Computed values

gas-phase ion-pair formation e⁻ + InCl3(NHMe2) → InCl3⁻ + HNMe2⁺ + e⁻ / B2GP-PLYP-D3(BJ)//ωB97X-D3(BJ) (remark: not checked against measurements) / thermochemical reaction threshold ΔE(0 K) 7.32 eV
gas-phase dissociative ionization e⁻ + FeCpH(CO)2 → FeCpH(CO)⁺ (rearranged) + CO + 2 e⁻ / B2GP-PLYP-D3(BJ)//ωB97X-D3(BJ) (remark: not checked against measurements) / thermochemical reaction threshold ΔE(0 K) 9.61 eV
gas-phase dissociative ionization e⁻ + AlCl(OiPr) → Al(OiPr)⁺ + Cl + 2 e⁻ / ωB97M-V//ωB97X-D3(BJ) (remark: not checked against measurements) / thermochemical reaction threshold ΔE(0 K) 11.48 eV
the gas-phase dissociative ionization e⁻ + GaH3(NH3) → GaH2(NH3)⁺ + H + 2 e⁻ / ωB97M-V//ωB97X-D3(BJ) (remark: not checked against measurements) / thermochemical reaction threshold ΔE(0 K) 9.09 eV
gas-phase electron-impact dissociative ionization e + GaCl2(OSiH3) → GaCl(OSiH3)⁺ + Cl + 2e / B2GP-PLYP-D3(BJ)//ωB97X-D3(BJ) (remark: not checked against measurements) / thermochemical reaction threshold ΔE(0 K) 11.93 eV
reaction InH3(CO)(g) + e⁻ → InH2(CO)⁺(g) + H⁻(g) + e⁻ / PBE0-D3(BJ)//ωB97X-D3(BJ) (remark: not checked against measurements) / thermochemical reaction threshold ΔE(0 K) 8.71 eV
the gas-phase dissociative ionization e⁻ + SiMe2(nPr) → SiMe2 + nPr⁺ (rearranged) + 2 e⁻ / r²SCAN-D4//ωB97X-D3(BJ) (remark: not checked against measurements) / thermochemical reaction threshold ΔE(0 K) 9.86 eV
the gas-phase ion-pair formation e⁻ + Ru(CO)2 → Ru(CO)⁻ + CO⁺ + e⁻ / PBE0-D3(BJ)//ωB97X-D3(BJ) (remark: not checked against measurements) / thermochemical reaction threshold ΔE(0 K) 14.80 eV
gas-phase dissociative ionization e⁻ + In(O)Me → InMe + O⁺ + 2 e⁻ / r²SCAN-D4//ωB97X-D3(BJ) (remark: not checked against measurements) / thermochemical reaction threshold ΔE(0 K) 17.30 eV
the gas-phase dissociative electron attachment e⁻ + PO2F → POF⁻ + O / ωB97M-V//ωB97X-D3(BJ) (remark: not checked against measurements) / thermochemical reaction threshold ΔE(0 K) 3.91 eV
gas-phase ion-pair formation e⁻ + Zr(MeCp) → Zr⁺ + MeCp⁻ + e⁻ / CCSD(T)//ωB97X-D3(BJ) (remark: not checked against measurements; a ground state's spin is unsure; an atom's spin-orbit lowering may be too small) / thermochemical reaction threshold ΔE(0 K) 8.94 eV
gas-phase electron-impact dissociative ionization e + SnHI2 → SnHI⁺ + I + 2e / PBE0-D3(BJ)//ωB97X-D3(BJ) (remark: not checked against measurements) / thermochemical reaction threshold ΔE(0 K) 10.10 eV
gas-phase dissociative electron attachment e⁻ + SiMe3(dmae) → SiMe2(dmae)⁻ + CH3, dmae: 2-dimethylaminoethoxo / r²SCAN-D4//ωB97X-D3(BJ) (remark: not checked against measurements) / thermochemical reaction threshold ΔE(0 K) 2.82 eV
gas-phase dissociative ionization e⁻ + TaCl4(OEt) → TaCl3(OEt)⁺ + Cl + 2 e⁻ / PBE0-D3(BJ)//ωB97X-D3(BJ) (remark: not checked against measurements) / thermochemical reaction threshold ΔE(0 K) 10.21 eV
gas-phase ion-pair formation e⁻ + CuCp(CNMe) → CuCp⁺ + CNMe⁻ (as loosely held pieces) + e⁻, CNMe: methyl isocyanide / B2GP-PLYP-D3(BJ)//ωB97X-D3(BJ) (remark: not checked against measurements) / thermochemical reaction threshold ΔE(0 K) 10.14 eV
gas-phase dissociative electron attachment e⁻ + HfCl3(NHMe) → HfCl2(NHMe)⁻ + Cl / PBE0-D3(BJ)//ωB97X-D3(BJ) (remark: not checked against measurements) / thermochemical reaction threshold ΔE(0 K) 4.48 eV
gas-phase ion-pair formation e⁻ + Hthd → (CH3)3CC(OH)CHCO⁻ (rearranged) + tBu⁺ + e⁻, parent molecule: 2,2,6,6-tetramethyl-3,5-heptanedione (enol) / r²SCAN-D4//ωB97X-D3(BJ) (remark: not checked against measurements) / thermochemical reaction threshold ΔE(0 K) 7.22 eV
the gas-phase dissociative electron attachment e⁻ + SnCl(OH)2 → Sn(OH)2⁻ + Cl / r²SCAN-D4//ωB97X-D3(BJ) (remark: not checked against measurements) / thermochemical reaction threshold ΔE(0 K) 1.42 eV
SiH3⁻ + SiH3N fragmentation channel in DEA to gaseous NSi2H6, parent molecule: disilylaminyl radical / ωB97M-V//ωB97X-D3(BJ) (remark: not checked against measurements) / thermochemical reaction threshold ΔE(0 K) 2.63 eV
the gas-phase dissociative ionization e⁻ + CoCl2(NH2) → CoCl2 + NH2⁺ + 2 e⁻ / PBE0-D3(BJ)//ωB97X-D3(BJ) (remark: not checked against measurements) / thermochemical reaction threshold ΔE(0 K) 12.59 eV
the gas-phase dissociative electron attachment e⁻ + Ir(EtCp)2 → Ir(EtCp) + EtCp⁻ / PBE0-D3(BJ)//ωB97X-D3(BJ) (remark: not checked against measurements) / thermochemical reaction threshold ΔE(0 K) 2.97 eV
gas-phase dissociative ionization e⁻ + WPhCl5 → WPhCl4 + Cl⁺ + 2 e⁻ / PBE0-D3(BJ)//ωB97X-D3(BJ) (remark: not checked against measurements) / thermochemical reaction threshold ΔE(0 K) 14.83 eV
gas-phase dissociative ionization e⁻ + C5Me5H → C5Me5 + H⁺ + 2 e⁻, parent molecule: pentamethylcyclopentadiene / r²SCAN-D4//ωB97X-D3(BJ) / thermochemical reaction threshold ΔE(0 K) 16.66 eV
gas-phase dissociative electron attachment e⁻ + HfCl4(NCMe) → HfCl4⁻ + MeCN, NCMe: acetonitrile / PBE0-D3(BJ)//ωB97X-D3(BJ) (remark: not checked against measurements) / thermochemical reaction threshold ΔE(0 K) -0.40 eV